Simulation summary

hexagonal Pd2Ge (P-62m), interstitial Si
functional: DFT-r2SCAN
remark: with one Ge atom pushed out of its site, with the framework broken
E_bind (single Si interstitial): -0.05 eV